DFT (r2SCAN) predicts that Sr₂VCl₆ (P2₁/c) has a heat of formation of -2.47 eV atom⁻¹.
DFT (r2SCAN) predicts that MgPtCd (P6₃/mmc) has a crystal density of 10.53 g cm⁻³, an E_compound − E_competing phases of 62 meV per atom, a cohesive energy (E_coh) of 3.37 eV atom⁻¹ and an electronic density of states at the Fermi level N(EF) of 0.30 per eV per atom.
DFT (r2SCAN) gives Y₂₀CoSi₁₁ (Amm2) a maximum on-site magnetic moment of 1.59 μB, a magnetization of 0.00 T, a modulus of the electron spin polarization P(EF) of 0.00 % and an energetic preference for ferromagnetism over the lowest-lying alternative ordering of -8 meV per magnetic atom.
DFT (r2SCAN) predicts that Ti₄SiN₃ (P6₃/mmc) has an intrinsic resistivity at 300 K of 36.9 uOhm cm.